DFT results

| crystal | space group | functional | result | measured |
|---|---|---|---|---|
| Rb2WSe4 | Pnma, No. 62 | HSE06 | computed least direct gap 2.00 eV | - |
| Y4Ga2O9 | P21/c, No. 14 | HSE06 | computed least direct gap 5.35 eV | - |
| Sr2P6O17 | P21, No. 4 | HSE06 | computed least direct gap 7.49 eV; computed band gap with spin-orbit coupling 7.49 eV | - |
| Ca3Al2P4 | C2/c, No. 15 | HSE06 | computed least direct gap 1.93 eV | - |
| ZnSnSbP | Cc, No. 9 | HSE06 | computed least direct gap 0.92 eV | - |
| cubic double perovskite Sr2AlSbO6 | - | HSE06 | computed least direct gap 4.13 eV | - |
| stannite Ag2CdGeSe4 | I-42m, No. 121 | HSE06 | computed least direct gap 0.88 eV; density 5.58 g/cm³; energy above competing phases -2 meV/atom | - |
| CuBe2GaSe4 | I-42m | HSE06 | computed least direct gap 2.82 eV; computed band gap with spin-orbit coupling 2.66 eV; density 4.98 g/cm³; energy above competing phases 29 meV/atom | - |
| KNaTeO3 | P-3, No. 147 | HSE06 | computed least direct gap 4.82 eV; computed band gap with spin-orbit coupling 4.69 eV; density 3.74 g/cm³; energy above competing phases 31 meV/atom | - |
| Ag2ZnSnS4 | I-42m, No. 121 | HSE06 | computed least direct gap 1.34 eV; computed band gap with spin-orbit coupling 1.33 eV | - |
| CdGaSbTe | Pca21, No. 29 | HSE06 | computed least direct gap 1.20 eV | - |
| ordered Ga0.2Al0.8Sb | I-4, No. 82 | HSE06 | computed least direct gap 1.92 eV | Ga0.2Al0.8Sb (alloy, F-43m): band gap = 1.49 eV (300 K, cast ingot, p-type 8.6e17 to 2.8e18 cm-3, optical) |